Within DFT-LDA, neutral Te on the Se site (next to 6 Sb) in monoclinic ScSbSeTe₂ (space group C2/m, No. 12) (30-site supercell) is found to have a near-Fermi-level density of states (DOS, window half-width ≈ 0.4 eV) of 0.217 states/eV per atom.

Within HSE06 hybrid DFT, a neutral interstitial N atom in tetragonal LaRh₂PtB (space group P4/mmm, No. 123) (30-site supercell) is found to have a near-Fermi-level density of states (DOS, window half-width ≈ 0.4 eV) of 0.173 states/eV per atom.

Within rev-vdW-DF2, the neutral Cu vacancy (next to 4 Ag and 8 Cu) in tetragonal PtAgCu₆ (space group P4/mmm, No. 123) (32-site supercell) is found to have a near-Fermi-level density of states (DOS, window half-width ≈ 0.4 eV) of 0.306 states/eV per atom.

Within HSEsol, the neutral Zr vacancy in rhombohedral ZrTi₃CrC₅ (space group R3m, No. 160) (40-site supercell) is found to have a near-Fermi-level density of states (DOS, window half-width ≈ 0.4 eV) of 0.268 states/eV per atom.

monoclinic Sn₃Ge₄Si₅ (space group Pm, No. 6) was studied in MS-PBEl, where its near-Fermi-level density of states (DOS, window half-width ≈ 0.4 eV) equals 0.038 states/eV per atom.

Within MS-B86bl, cubic Nb₃Te (space group Pm-3n, No. 223) is found to have a near-Fermi-level density of states (DOS, window half-width ≈ 0.4 eV) of 0.512 states/eV per atom.

The neutral La vacancy in tetragonal CaLa₂SbN (space group P4/mmm, No. 123) (30-site supercell) was studied in HSEsol, where its near-Fermi-level density of states (DOS, window half-width ≈ 0.4 eV) equals 0.451 states/eV per atom.

Within HSE06 hybrid DFT, a neutral Al vacancy (next to 6 Al, 2 La and 4 Sc) in LaSc3Al8 (space group P3m1) (36-atom cell) is found to have a near-Fermi-level density of states (DOS, window half-width ≈ 0.4 eV) of 0.493 states/eV per atom.